Simulation summary

AlCuSTe [Cc] by DFT (PBEsol) => elastic Debye temperature 298.8 K
MgPb2S2Se [P3m1] by DFT (PBEsol) => elastic Debye temperature 247.2 K
GaNi3Y4 [Pmm2] by PET-OMat-S (machine-learned potential) => elastic Debye temperature 212.3 K
GaMg2Y3 [C2/m] by DFT (PBEsol) => elastic Debye temperature 299.2 K